Calculated properties

r2SCAN predicts that Ac<sub>2</sub>Pt intermetallic [R-3m, #166] has a magnetic moment per atom of 0.00 Bohr magnetons per atom.

r2SCAN gives LuBi3O6 [R-3] a volume per atom of 16.9 Å^3/atom.